Computed values

trigonal WMoSe₂Te₂ (P3m1, No. 156), neutral Mo antisite on the Te site (Mo_{Te}) (next to 3 W), calculated in a cell of 24 atoms by rev-vdW-DF2 => average outward relaxation of the first-neighbor shell around the defect -0.145 angstrom, maximum displacement of a host atom from its unrelaxed position 0.164 angstrom
monoclinic Mg₂ZnO₃ (P2/m, No. 10), neutral Zn antisite on the Mg site (Zn_{Mg}) (site 3 of 3), 48-atom cell, μ_i = μ_i(pure element) by DFT (r2SCAN) => E_form 2.86 eV
tetragonal TaGa₃ (I4/mmm, No. 139), Al substituting for Ga (Al_{Ga}) (site 1 of 2), site fraction 1/27 by DFT (PBEsol) => N(E) within ~0.4 eV of E_F 0.234 states/eV per atom
In5P3AsSb (R3m) by DFT (PBE) => atomic volume 29.0 Å3/atom
TaWS₄, vanadium substituting for Ta in a sheet, site fraction 1/6 by DFT (PBE) => work function 5.77 eV
orthorhombic GaAl₂Sb₂As (1 0 0) (Imm2, No. 44), 10.7 Å thin film by PBE+D3 (remark: doubtful: it includes the strain energy of another functional's geometry) => γ_surf 0.74 J/m2
orthorhombic dipotassium triselenide (1 1 0) (Cmc2₁, No. 36), 12.0 Å thin film by DFT (PBE) (remark: doubtful: it includes the strain energy of another functional's geometry) => γ_surf 0.11 J/m2
WRuO4 (Cmmm), (100) surface, 13.5 Å film by DFT (PBE) => N(E) within ~0.2 eV of E_F 0.553 states/eV per atom
Pb4S3Se (R-3m), (10-10) surface, 3.7 Å film by revPBE => valence band maximum below the vacuum level 4.31 eV
tetragonal ordered AlSb₀.₅P₀.₅ (P4̄m2, No. 115), neutral P vacancy (V_{P}), 32-atom cell, μ_i = μ_i(pure element) by MACE-MPA-0 (machine-learned potential) => E_form 3.15 eV
Ga4PAs2Sb (Cm), (010) surface, 4.1 Å film by DFT (r2SCAN) => computed band gap E_g 1.74 eV
hexagonal barium silicide (112̄0) (P6/mmm, No. 191), 8.2 Å thin film by DFT (PBE) (remark: doubtful: it includes the strain energy of another functional's geometry) => γ_surf 0.36 J/m2